Computed values

When the complex formed by Mg incorporated on the Al sublattice and N incorporated on the O sublattice in alpha-alumina (charge +3, C1 symmetry, atom: the defect's N, with 2 O and 1 Mg as neighbours) is calculated with r²SCAN, the Einstein frequency along the stiffest axis (all other atoms fixed) is 934 cm^-1, the Einstein wavenumber along the intermediate principal axis (all other atoms fixed) is 748 cm^-1 and the ν̃_E (softest axis, all other atoms fixed) is 396 cm^-1.